Computed values

orthorhombic Br1 Ge2 P1 (#31) / rev-vdW-DF2 / ΔHf: -0.28 eV atom⁻¹
monoclinic Ni1 Pt3 Si4 (#6) / r²SCAN / ΔHf: -0.64 eV atom⁻¹
monoclinic C1 Ge1 Si1 Sn1 (#8) / GGA-PBE / ΔHf: 0.50 eV atom⁻¹
TiNbSi4 (F222) / GGA-PBEsol (remark: doubtful: it includes the strain energy of another functional's geometry) / ΔHf: -0.66 eV atom⁻¹
Cr3CoS4Br4 (Amm2) / rev-vdW-DF2 / ΔHf: -0.81 eV atom⁻¹
Ba3SrSn4O12 (Im-3m) / GGA-PBE / ΔHf: -2.04 eV atom⁻¹
cubic Hg3 Pb1 S4 (#221) / GGA-PBE (remark: doubtful: it includes the strain energy of another functional's geometry) / ΔHf: -0.12 eV atom⁻¹
trigonal Ge2 Sc2 Se5 (#164) / r²SCAN (remark: doubtful: it includes the strain energy of another functional's geometry) / ΔHf: -1.10 eV atom⁻¹
orthorhombic Mo2 S8 V1 W1 (#25) / vdW-DF-C09 / ΔHf: -1.25 eV atom⁻¹
Se6 V1 Zr2, 2D sheet / MACE-MPA-0 (machine-learned potential) / ΔHf: -1.08 eV atom⁻¹
Al5GaAs6 (P31m) / PET-OMAD-S (machine-learned potential) / ΔHf: -0.41 eV atom⁻¹
NbW2Mo2 (C2/m) / MACE-MPA-0 (machine-learned potential) / ΔHf: -0.06 eV atom⁻¹